DFT results

SCAN gives ZrNiCuAl (space group P-3m1) (remark: doubtful: it includes the strain energy of another functional's geometry) an E − E(F4̄3m) of -24.88 meV per atom.